Compound, Space group, Case, Functional, Remark, Result
K5CuAs2, P6_3/mmc, -, r²SCAN and r²SCAN+rVV10, has imaginary modes, total (electronic + ionic) dielectric constant 11.7
CaMg30VO32, P4/mmm, -, r²SCAN+U, -, Ca RMS displacement per axis at 0 K 0.039 Å; Mg RMS displacement per axis at 0 K 0.047 Å; V RMS displacement per axis at 0 K 0.036 Å; O RMS displacement per axis at 0 K 0.051 Å
BaRh(PO4)2, C2/m, 300 K, r2SCAN meta-GGA, -, κ_lat 2.5 W/(m·K); isotopically pure lattice thermal conductivity 2.6 W/(m·K); lattice thermal conductivity κL for 100 nm grains 2.1 W/(m·K); lattice thermal diffusivity (D_lat) 1.2 mm²/s; constant-volume heat capacity 2.06 MJ/(m³ K); specific-heat-weighted anharmonic phonon linewidth in percent of frequency 2.7
Y3Cu3Sb4, I-43d, -, r²SCAN + spin-orbit coupling, "The undoped crystal's own electrons and holes change the coefficient by 10 μV/K or more up to 10¹⁹ per cm³ at 600 K and up to 10²⁰ at 900 K, and the second set's often at heavier doping and lower temperature too. Those values, of which some even have their sign reversed, hang on the gap, and on giving electrons and holes the same relaxation time. r2SCAN usually makes a gap too narrow. HSE06 gives these bands a gap of 0.51 eV", "S (undoped, 300 K) -282 μV/K; S (undoped, 600 K) -152 μV/K; S (undoped, 900 K) -95 μV/K"
Ba3Bi2(PO4)4, C2/c, -, r2SCAN meta-GGA, -, pressure derivative of the highest mode frequency 1.6 cm-1/GPa; mode Grüneisen parameter γ(ω_max) 0.08; minimum mode Grüneisen parameter γ_min (ω ≥ 50 cm-1) -0.26; incompressibility 55 GPa
Sm2O2Se, P-3m1, 600 K, r2SCAN meta-GGA, -, cubic anharmonic force as a percentage of the harmonic force at classical thermal displacements 21; percent 4-phonon contribution to τ⁻¹ of heat-carrying phonons 10; percentage contribution of tunneling to thermal conductivity 3
defect chalcopyrite HgIn2Se4, -, holes, HSE06 + spin-orbit coupling, -, 900 K Seebeck coefficient when doped to 1e+18 carriers per cubic centimeter 677 μV/K; 900 K Seebeck coefficient when doped to 1e+19 carriers per cubic centimeter 480 μV/K; 900 K Seebeck coefficient when doped to 1e+20 carriers per cubic centimeter 292 μV/K; 900 K Seebeck coefficient when doped to 1e+21 carriers per cubic centimeter 134 μV/K
YNi6Si4, P-6m2, -, r2SCAN meta-GGA, -, Tc assuming an effective Coulomb repulsion μ* of 0.10 0.00 K; Tc assuming an effective Coulomb repulsion μ* of 0.16 0.00 K
Sr3P4, Fdd2, -, r²SCAN + spin-orbit coupling, "The undoped crystal's own electrons and holes change the coefficient by 10 μV/K or more up to 10¹⁸ per cm³ at 900 K, and the second set's often at heavier doping and lower temperature too. Those values hang on the gap, and on giving electrons and holes the same relaxation time. r2SCAN usually makes a gap too narrow. HSE06 gives these bands a gap of 1.49 eV", undoped a-axis Seebeck coefficient at 600 K -443 μV/K; undoped a-axis Seebeck coefficient at 900 K -214 μV/K; intrinsic Seebeck coefficient along the b axis at 600 K -576 μV/K; intrinsic Seebeck coefficient along the b axis at 900 K -475 μV/K; undoped thermopower at 600 K with ∇T along c -314 μV/K; undoped thermopower at 900 K with ∇T along c -353 μV/K
BeSiP2, I-42d, -, r2SCAN meta-GGA, -, frequency of the strongest IR mode 581 cm⁻¹; integrated molar absorption coefficient of the strongest IR band 614 km/mol; total IR intensity 1283 km/mol; wavenumber of the highest-lying longitudinal polar phonon 617 cm⁻¹
half-Heusler HfRhSb, -, holes, HSE06 + spin-orbit coupling, -, maximum power factor divided by relaxation time at 300 K 13 ×10¹⁰ W/(m K² s); maximum power factor divided by relaxation time at 600 K 36 ×10¹⁰ W/(m K² s); maximum power factor divided by relaxation time at 900 K 63 ×10¹⁰ W/(m K² s)
RbCdPO4, P21/m, -, r2SCAN meta-GGA, -, √⟨u_a²⟩ of Rb at 298 K 0.158 Å; b-axis RMS displacement of Rb at 298 K 0.140 Å; rms vibrational amplitude of rubidium in the c direction at 298 K 0.111 Å; √⟨u_a²⟩ of Cd at 298 K 0.093 Å; b-axis RMS displacement of Cd at 298 K 0.128 Å; rms vibrational amplitude of cadmium in the c direction at 298 K 0.108 Å
L12 ScPd3, Pm-3m, -, r2SCAN meta-GGA, -, mean onsite force constant of the scandium atoms 93 N/m; mean onsite force constant of the palladium atoms 120 N/m
CaTa4O11, P6322, -, r2SCAN meta-GGA, -, bandgap temperature coefficient dE_g/dT at 300 K -0.63 meV/K; ΔEg(ZPR) -596 meV; ΔEg at 300 K relative to the static-lattice gap -702 meV; change in band gap from 0 to 300 K -106 meV; average electronic contribution to the dielectric constant 4.70
X1-La2SiO5, -, -, r2SCAN meta-GGA, -, average linear CTE at 100 K 2.5 ×10⁻⁶ K⁻¹; average linear CTE at 200 K 4.8 ×10⁻⁶ K⁻¹; average linear CTE at 300 K 5.8 ×10⁻⁶ K⁻¹; average linear CTE at 400 K 6.3 ×10⁻⁶ K⁻¹; average linear CTE at 500 K 6.6 ×10⁻⁶ K⁻¹; average linear CTE at 700 K 6.9 ×10⁻⁶ K⁻¹
Al2SiSe, I-42d, -, r2SCAN meta-GGA, -, highest linear electro-optical (Pockels) coefficient 2.21 pm/V; maximum electro-optic figure of merit n³r 58.7 pm/V; max. EO figure of merit n³r/εr (εr parallel to the field) 4.97 pm/V